{"formula": "MoO6Re", "sg": "#129", "xc": "PET-MAD-S 1.6 (machine-learned potential)", "maximum zone-centre vibrational frequency of the computational cell [cm^-1]": 993.3, "energy relative to the P4212 ordering [meV per atom]": -13.55}
{"formula": "HfO6Pb2Ru", "sg": "#87", "xc": "MACE-MPA-0 (machine-learned potential)", "remark": "without LO-TO splitting", "ω_max(Γ) [cm^-1]": 721}
{"formula": "NNbO3Ti", "sg": "#4", "xc": "PBEsol", "remark": "without LO-TO splitting", "ω_max(Γ) [cm^-1]": 795}
{"formula": "Cd2MgNiO4", "sg": "#156", "xc": "r2SCAN", "mean atomic volume [Å^3/atom]": 13.8}
{"formula": "layered perovskite Sr2MoO4", "sg": "I4/mmm", "xc": "PBE", "crystal density [g/cc]": 5.551, "mean NN distance [angstrom]": 2.147, "lattice parameter a [angstrom]": 3.922, "lattice constant c [angstrom]": 13.04, "average nearest-neighbor distance at the 6-coordinate Mo site [angstrom]": 2.017, "observed": "a = 3.92, c = 12.84 Å (K2MgF4 type)"}
{"formula": "Ge5Si9", "sg": "#160", "case": "(10-10) in-plane biaxial strain of +1%", "xc": "Tersoff (force field)", "elastic strain energy [meV per atom]": 2.433, "average in-plane stress (σ_xx + σ_yy)/2 (tensile > 0) [GPa]": 1.824}
{"formula": "AlGa3O6", "sg": "#8", "case": "ε_[010] = +2%, uniaxial", "xc": "PBEsol", "lattice parameter a [angstrom]": 12.03, "unit-cell edge length b [angstrom]": 3.067, "lattice constant c [angstrom]": 5.777, "crystal density [g/cc]": 5.337, "mean NN distance [angstrom]": 1.858, "distance from aluminum to the closest atom in its first coordination shell [angstrom]": 1.864}
{"formula": "AgCu5Sb2", "sg": "#38", "xc": "PBE", "longest Sb bond length in the first coordination shell [angstrom]": 3.278}
{"formula": "antifluorite Mg2Pb", "xc": "PBEsol", "compression modulus [GPa]": 39, "observed": "bulk modulus = 38.6 GPa"}
{"formula": "NbO4Sc", "sg": "#115", "case": "pressurized to 10 GPa", "xc": "PBEsol", "lattice parameter a [angstrom]": 3.434, "lattice constant c [angstrom]": 5.028, "crystal density [g/cc]": 5.655, "mean NN distance [angstrom]": 1.991, "distance from oxygen to the closest atom in its first coordination shell [angstrom]": 1.958, "longest O bond length in the first coordination shell [angstrom]": 2.024}
{"formula": "TiReS2Se2", "sg": "P3m1", "xc": "PBE", "magnetic moment [μB per atom]": 0.08}
{"formula": "Cl6GaSc", "sg": "#146", "xc": "PBE+D3(BJ)", "electron band mass [m_0]": 1.65}